{"compound": "rhombohedral Al12 Nb1", "space_group": "R3̄", "method": "r²SCAN", "bulk elastic modulus [GPa]": 100}